Computed values

## HfS8Sn2V (P3m1)
r2SCAN+D3(BJ) results
calculated density: 4.660 g cm⁻³
average nearest-neighbor distance: 2.512 Å
cell parameter a: 3.573 Å
unit-cell parameter c: 23.31 Å
⟨dNN⟩ (V site, 6-fold coordination): 2.434 Å

## Cu2HgS2SeSiTe (P1), -1.5% biaxial strain in the (001) plane
DFT-r2SCAN results
remark: doubtful
directionally averaged hole effective mass (harmonic mean): 0.276 m₀

## MnO6PdPt (P-31c), spins alternating (0001) planes
revPBE0 results
calculated band gap: 3.42 eV

## Ge7Si (P-4m2), +1% uniaxial strain along [100]
GFN1-xTB (tight binding) results
volume: 24.1 A^3/atom

## CrHo3MnSe7 (P6_3)
DFT-PBE results
volume: 23.7 A^3/atom

## CoGe2Ni3 (P3m1)
DFT-PBEsol results
DOS within ~0.4 eV of EF: 0.691 states/eV per atom

## AlBr6Sr (Fm-3m)
HSEsol results
DOS within ~0.2 eV of EF: 1.015 states/eV per atom

## CuMo4Ti5 (P4/mmm)
PET-OMat-S (machine-learned potential) results
isotropic shear modulus μ (Hill approximation): 9.05 GPa
Young's modulus E in the Hill approximation: 26.61 GPa
elastic modulus C11: 194.3 GPa
elastic modulus C12: 134.9 GPa
elastic modulus C13: 125.2 GPa
elastic modulus C33: 202.9 GPa

## NPtV3 (Pm-3m)
DFT-HSE06 results
calculated band gap: 0.00 eV

## NbWMn2 (Pm-3m)
MACE-MPA-0 (machine-learned potential) results
enthalpy of formation: -0.06 eV/atom

## Au2S2Sr (P-3m1)
DFT-PBEsol results
remark: without LO-TO splitting
maximum zone-center phonon frequency (no LO-TO splitting): 179 cm^-1

## Co3Ni4RuSi4 (P-1), +2% biaxial strain in the (100) plane, other dimensions held
r2SCAN+SOC results
DOS within ~0.4 eV of EF: 0.806 states/eV per atom

## AuBiSn2 (P2_1/m)
PET-OMat-S (machine-learned potential) results
volume: 26.3 A^3/atom

## Al3Cu3ScZr2 (Amm2)
PET-MAD-S 1.6 (machine-learned potential) results
isotropic shear modulus μ (Hill approximation): 64.54 GPa
Young's modulus E in the Hill approximation: 161.9 GPa
Hill-averaged Poisson ratio: 0.255
longitudinal sound speed in the polycrystalline material: 5.927 km s⁻¹
transverse elastic wave velocity in the polycrystal: 3.402 km s⁻¹
elastic Debye temperature θD: 441.8 K

## SSeTe8Zn10 (C222)
DFT-PBEsol results
calculated density: 5.613 g cm⁻³
average nearest-neighbor distance: 2.552 Å
cell parameter a: 5.972 Å
b: 29.62 Å
unit-cell parameter c: 5.972 Å
⟨dNN⟩ (Zn site, 4-fold coordination): 2.581 Å

## Sr3Fe2O4F2 (I4/mmm)
DFT-HSE06 results
remark: doubtful: the run may have ended in a false, metastable or unconverged electronic or spin state
DOS within ~0.4 eV of EF: 0.079 states/eV per atom
spin polarisation near the Fermi level: -99.92 %

## Cr6AlP (Pm-3)
DFT-PBEsol results
DOS within ~0.2 eV of EF: 0.642 states/eV per atom
isotropic shear modulus μ (Hill approximation): 154.3 GPa
Young's modulus E in the Hill approximation: 384.6 GPa
elastic modulus C11: 488.0 GPa
elastic modulus C12: 135.2 GPa
elastic modulus C44: 141.1 GPa

## Cd2Cu4S2Se6SiSn (Cm)
r2SCAN0 results
calculated minimum direct energy gap: 2.116 eV

## Mn2Cu9Sb (P4/mmm)
PBEsol+SOC results
net magnetization: 0.69 μ_B/atom

## O3RbRu (R-3m)
DFT-r2SCAN results
enthalpy of formation: -1.37 eV/atom

## Al2Rh2Y (I4/mmm), on the lattice of YCo2Al2
DFT-r2SCAN results
DOS within ~0.2 eV of EF: 0.490 states/eV per atom
isotropic shear modulus μ (Hill approximation): 32.40 GPa
Young's modulus E in the Hill approximation: 92.44 GPa
elastic modulus C11: 248.2 GPa
elastic modulus C12: 162.3 GPa
elastic modulus C13: 205.1 GPa

## AgCdNi2Sc4 (R-3m)
BLYP results
remark: doubtful: it includes the strain energy of another functional's geometry
enthalpy of formation: -0.35 eV/atom

## AgBaMnNaO8V2 (P3m1)
PET-OMat-S (machine-learned potential) results
volume: 14.7 A^3/atom

## Cd4PbSe5 (I-4)
GW (G0W0 from PBE) results
calculated band gap: 2.21 eV

## Nb2VS4Te2 (P3m1)
PBEsol+DMFT results
calculated band gap: 0.00 eV

## ZrTa3Ge2 (Fmm2)
PET-OMAD-S (machine-learned potential) results
lowest q = 0 optical phonon frequency ν_opt (minus sign if imaginary): 90.76 cm^-1

## As2BaCrCu (I-4m2), spins up-up-down
DFT-PBEsol results
net magnetization: 0.15 μ_B/atom

## Cu3Au-type Ni3Sn, +1% biaxial strain in the (001) plane, other dimensions held
DFT-r2SCAN results
remark: doubtful: the average over energy may be far from the value at the Fermi level itself, and can even change the other way
DOS within ~0.2 eV of EF: 0.694 states/eV per atom

## C4H12Cl2PtS2 (P2_1/c)
HSE06+D3 results
calculated minimum direct energy gap: 4.051 eV

## Mo3ReS2Se4Te2 (P3m1)
GAM results
remark: doubtful: it includes the strain energy of another functional's geometry
enthalpy of formation: -0.11 eV/atom

## Ga4In4P5As3 (Pmm2)
DFT-PBEsol results
directionally averaged hole effective mass (harmonic mean): 0.093 m₀

## ScSbTe3 (Cmc21)
rev-vdW-DF2 results
calculated minimum direct energy gap: 0.741 eV